Calculations on PbZn2CdSe2Te2 in Cm, no. 8 with HSE06 yield a calculated energy gap of 1.57 eV. Calculations on CaGe3S4 in Pm with rVV10 yield a formation energy of -0.89 eV atom⁻¹. With PBEsol, we obtain for Na2HgSiSSe3 in Cm, no. 8 a volume per atom of 24.6 Å³ per atom. With PET-MAD-S 1.6 (machine-learned potential), we obtain for GaAuBi2 in R3m, no. 160 (under an applied pressure of 6 GPa) a lowest Γ-point phonon frequency excluding acoustic modes (imaginary reported as negative) of 19.79 1/cm. With PBEsol, we obtain for Rh4CuAl5 in P4/mmm, no. 123 (remark: without LO-TO splitting) a highest optical phonon frequency at Γ of 406 1/cm. With EAM (force field), we obtain for ZrPd3Au2 in Cmmm, no. 65 (+2% equibiaxial strain in (001)) (remark: without LO-TO splitting) a highest optical phonon frequency at Γ of 200 1/cm. Calculations on PtAg3 in P63/mmc with r2SCAN yield a calculated energy gap of 0.00 eV. Calculations on BaSrMgMoO6 in F-43m, no. 216 with r2SCAN yield a volume per atom of 12.8 Å³ per atom. Calculations on ordered InSe0.75S0.25 in Pm, no. 6 with vdW-DF-C09 yield a ΔE_mix vs. R-3m InS and R-3m InSe of 3.612 meV/atom. With HSE12, we obtain for Na2MgZrSe4 in P2/m, no. 10 (+1% equibiaxial strain in (010)) a calculated energy gap of 1.72 eV. Calculations on RuRhGa2 in Fm-3m, no. 225 with vdW-DF-C09 (remark: doubtful) yield an average electron speed at the Fermi level of 7.530 10⁵ m/s. With r2SCAN, we obtain for SnGe5 in P6_3mc, no. 186 (remark: without LO-TO splitting) a highest optical phonon frequency at Γ of 280 1/cm. Calculations on WTiC2 in P31m, no. 157 with PBEsol yield a N(E) within ~0.4 eV of E_F of 0.462 states/eV per atom, a G_Hill of 83.77 GPa, a Young's modulus E in the Hill approximation of 226.5 GPa, an elastic constant C11 of 309.2 GPa, an elastic constant C12 of 203.6 GPa and an elastic constant C13 of 206.8 GPa. With optB88-vdW, we obtain for TaWSiC3 in P3m1 (remark: without LO-TO splitting) a highest optical phonon frequency at Γ of 725 1/cm. Calculations on Pb2MgI6 in P-31m with SCAN+rVV10 yield a volume per atom of 40.4 Å³ per atom. With r2SCAN, we obtain for ordered Sn0.25Si0.25Ge0.5 in Pmm2, no. 25 (-2.4% uniaxial deformation along [100]) a calculated energy gap of 0.00 eV.